DFT results

compound, space group, system, functional, remark, result
ZnInGaO4, R3m, "substitutional Ta on the In site, modeled as ordered, q = +2 defects at 1E20/cm³, no phonon scattering by electrons or holes", PBEsol (partly with r²SCAN force constants) + T-matrix and Boltzmann transport, "the same calculation in r2SCAN missed its lab check on dopants that give free carriers; the defect's scattering is probably a little low; the real, disordered material conducts heat much less well", mean phonon-defect scattering rate from the force-constant change alone (0.5 THz) 0.019 ns⁻¹; mean phonon-defect scattering rate from the force-constant change alone (1 THz) 0.26 ns⁻¹; mean phonon-defect scattering rate from the force-constant change alone (1.5 THz) 2.0 ns⁻¹; mean phonon-defect scattering rate from the force-constant change alone (2 THz) 43 ns⁻¹; mean phonon-defect scattering rate from the force-constant change alone (3 THz) 46 ns⁻¹; mean phonon-defect scattering rate from the force-constant change alone (4 THz) 74 ns⁻¹
4-atom cluster of aluminum on an α-cristobalite SiO2(101) slab terminated with 4.9 single silanols nm⁻², -, "most stable configuration found, no reaction with the surface", r²SCAN+rVV10, this method missed its lab check; may include a change of the surface itself; rests on an intact structure that is metastable against reacting with the surface, energy to detach one atom as an isolated adatom 1.69 eV